First-principles data

[DFT (r2SCAN)] Ti on Si sites of the (113) twin boundary in the C54 polymorph of TiSi2, coverage of 1.4 solute atoms per nm², with c the longest axis and a the shortest: d_min(Ti-Si) = 2.62 Å, shortest Ti–Ti interatomic distance = 2.82 Å, net atomic charge of the Ti solute from Bader analysis = 1.16 e, Δδ_n (normal expansion, relative to clean GB) = 0.06 Å